First-principles data

| Formula | Symmetry | Case | Method | Result |
|---|---|---|---|---|
| triclinic La4W6O23F | #2 | - | HSE06 | formation enthalpy -2.68 eV atom⁻¹ |
| GdCu5In | R-3m | (11-20) surface | r²SCAN | surface energy γ 1.42 J m⁻² |
| (10-11)-oriented hexagonal intermetallic RePt2 surface | #194 | - | r²SCAN | vacuum work function 5.28 eV |
| tetragonal intermetallic NiPb | #129 | - | r²SCAN | G-modulus 17 GPa; elastic modulus (E) 47 GPa |
| cubic KLiTlGaF6 | #216 | - | r²SCAN | calculated Eg (direct) 5.65 eV |
| triclinic Cs2Sb2TeSe3 | #2 | - | r2SCAN+rVV10 | formation enthalpy -0.79 eV atom⁻¹ |
| BiW2O7 | I4/mmm | - | r2SCAN+rVV10 | formation enthalpy -1.97 eV atom⁻¹ |
| orthorhombic CaMn2AsN | #63 | - | r²SCAN | G-modulus 53 GPa; elastic modulus (E) 128 GPa |